Simulation summary

Q: What does HSE06 on r2SCAN geometries give for Ta on Si's site at the threading edge (a-type) dislocation in SiC in P63mc, hexagonal (4H stacking, [0001] line with b = 1/3⟨11-20⟩, glide on (1-100), lowest-energy reconstruction found for the core, single defect per 10.1 Å length of dislocation) (remark: the same calculation in r2SCAN missed its lab check in Si; may not be converged with the cell's size; a better reconstructed core would probably bind less)?
A: The defect–dislocation binding energy at midgap E_F, q = 0 at the core and q = +1 in the bulk, positive for attraction is 3.50 eV, the E_b to the dislocation (q = +1, E_b > 0 attractive) is 3.14 eV and the E_b to the dislocation (q = 0, E_b > 0 attractive) is 4.44 eV.

Q: What does HSE06 on r2SCAN geometries give for interstitial Mo at the Frank partial of vacancy type in Si in Fd-3m, cubic (Burgers vector 1/3⟨111⟩, line along ⟨110⟩, fault plane (111), core structure: 5/7 ring, with every atom fourfold, one defect per 15.4 Å of line) (remark: the same calculation in r2SCAN missed its lab check)?
A: The E_b to the dislocation (q = 0, E_b > 0 attractive) is 1.14 eV and the E_b to the dislocation (q = +1, E_b > 0 attractive) is 1.24 eV.

Task: estimate the r2SCAN result for Be on Ga's site at the As core of the Lomer edge dislocation in GaAs in F-43m (Burgers vector 1/2⟨110⟩, line along ⟨110⟩, glide plane (001), core structure: 5/7 ring, one defect per 16.0 Å of line) (remark: this method missed its lab check in Si; the clean dislocation would itself be charged; includes the potential of a charged line, which depends on the cell; the crystal between the cell's cores is strongly sheared).
Answer: E_b to the dislocation (q = -1, E_b > 0 attractive) 0.54 eV